At the HSE06+BSE level, C4H11NO2Te in Pmn2_1, #31 shows a binding energy of the lowest direct exciton of 1.334 eV, an energy of the lowest bright exciton of 3.121 eV and a refractive index at 589 nm with excitons of 1.862.
According to HSE06+BSE, Na2ZrSeO6 in R-3, #148 ((0001) in-plane biaxial strain of +2%, no out-of-plane cell relaxation) has a binding energy of the lowest direct exciton of 0.498 eV and a refractive index at 589 nm with excitons of 2.061.
According to HSE06+BSE, LaAlCl6 in C2 (remark: doubtful) has a binding energy of the lowest direct exciton of 1.775 eV, an energy of the lowest bright exciton of 4.344 eV and a refractive index at 589 nm with excitons of 1.854.
At the HSE06+BSE level, tetragonal perovskite KNbO3 (-2% (110) biaxial strain) shows a binding energy of the lowest direct exciton of 0.439 eV, an energy of the lowest bright exciton of 3.296 eV and a refractive index at 589 nm with excitons of 2.424. Measurements on unstrained KNbO3 (Amm2) find a refractive index of 2.2912 (single crystal, at 600 nm).
At the HSE06+BSE level, BaMgAg2Nb2O8 in P-3, #147 shows a binding energy of the lowest direct exciton of 0.712 eV and a refractive index at 589 nm with excitons of 2.116.
According to HSE06+BSE, Ca2OF2 in P-3m1, #164 has a binding energy of the lowest direct exciton of 0.967 eV, an energy of the lowest bright exciton of 5.663 eV and a refractive index at 589 nm with excitons of 1.757.
According to HSE06+BSE, SiH4 in I-43m, #217 (-1.6% (111) biaxial strain) has a binding energy of the lowest direct exciton of 1.882 eV, an energy of the lowest bright exciton of 6.391 eV and a refractive index at 589 nm with excitons of 1.737.
According to HSE06+BSE, Zr3GeO8 in I-42m (+1.6% uniaxial strain along [001]) has a binding energy of the lowest direct exciton of 0.577 eV, an energy of the lowest bright exciton of 5.393 eV and a refractive index at 589 nm with excitons of 2.229.
At the G0W0+BSE level, C3H5AuClN in P2_1/m, #11 (pressure: 1 GPa) shows a binding energy of the lowest direct exciton of 1.277 eV, an energy of the lowest bright exciton of 4.561 eV and a refractive index at 589 nm with excitons of 1.881.
According to HSE06+BSE, XeF2 in I4/mmm, #139 has a binding energy of the lowest direct exciton of 3.594 eV and an energy of the lowest bright exciton of 2.700 eV.
According to HSE06+BSE, paraelectric thiourea (CH4N2S) has a binding energy of the lowest direct exciton of 1.483 eV, an energy of the lowest bright exciton of 3.746 eV and a refractive index at 589 nm with excitons of 1.978.
At the HSE06+BSE level, Li4OBr2 in I4/mmm (+2% biaxial strain in the (110) plane) shows a binding energy of the lowest direct exciton of 0.514 eV, an energy of the lowest bright exciton of 5.547 eV and a refractive index at 589 nm with excitons of 1.985.